Task: estimate the PET-OMAD-S (machine-learned potential) result for Ge2Pb9C5 (R3m).
Answer: lowest optical phonon at the zone centre (negative if imaginary) -69.37 cm⁻¹

Task: estimate the DFT (PBEsol) result for ordered Rb0.5K0.5Br0.5I0.5 (P4/mmm) ((110) biaxial strain, ε = +0.8%).
Answer: lowest optical phonon at the zone centre (negative if imaginary) 27.83 cm⁻¹, mean electronic relative permittivity 2.728 and long-wavelength refractive index (mean over directions) 1.652

Task: estimate the rVV10 result for C3H5AuClN (P21/m).
Answer: lowest optical phonon at the zone centre (negative if imaginary) 32.00 cm⁻¹

Task: estimate the hybrid DFT (HSE06) result for Mg4CoCu3 (P4/mmm).
Answer: lowest optical phonon at the zone centre (negative if imaginary) 63.17 cm⁻¹

Task: estimate the DFT (PBEsol) result for W3C2 (Cmcm).
Answer: lowest optical phonon at the zone centre (negative if imaginary) 47.54 cm⁻¹

Q: What does DFT (PBEsol) give for Fe3CoPt2 (C2/m)?
A: The lowest optical phonon at the zone centre (negative if imaginary) is 92.98 cm⁻¹.

Task: estimate the BEEF-vdW result for CoAg2Cu (P4/mmm).
Answer: lowest optical phonon at the zone centre (negative if imaginary) 80.17 cm⁻¹

Task: estimate the PET-OMat-S (machine-learned potential) result for PdAuCu3In (P3m1).
Answer: lowest optical phonon at the zone centre (negative if imaginary) 59.12 cm⁻¹

Q: What does PET-OMat-S (machine-learned potential) give for ZrRuCoGa (F-43m)?
A: The lowest optical phonon at the zone centre (negative if imaginary) is 181.3 cm⁻¹.

Task: estimate the DFT (PBEsol) result for Mg5Sc3 (Cmmm).
Answer: lowest optical phonon at the zone centre (negative if imaginary) 78.64 cm⁻¹

Task: estimate the DFT (PBEsol) result for TiZn2Al5 (C2/m).
Answer: lowest optical phonon at the zone centre (negative if imaginary) 52.89 cm⁻¹

Task: estimate the PET-OMat-S (machine-learned potential) result for ordered Ba0.5Sr0.5FeO3 (P4/mmm).
Answer: lowest optical phonon at the zone centre (negative if imaginary) 103.7 cm⁻¹

Q: What does MACE-MPA-0+D3(BJ) (machine-learned potential) give for C17H22B10 (P-1) (at 1.5 GPa)?
A: The lowest optical phonon at the zone centre (negative if imaginary) is 37.83 cm⁻¹.

Task: estimate the SevenNet-0+D3(BJ) (machine-learned potential) result for C5H8N4O4 (Cc) (under 4 GPa pressure) (remark: doubtful: it relaxed to a cell whose proportions differ from the given one's by over 8%).
Answer: lowest optical phonon at the zone centre (negative if imaginary) 73.34 cm⁻¹

Task: estimate the DFT (PBEsol) result for FeCo3Ag (Cmcm).
Answer: lowest optical phonon at the zone centre (negative if imaginary) 109.4 cm⁻¹

Q: What does PET-OMAD-S (machine-learned potential) give for Sr2SnPtO6 (Fm-3m)?
A: The lowest optical phonon at the zone centre (negative if imaginary) is -216.3 cm⁻¹.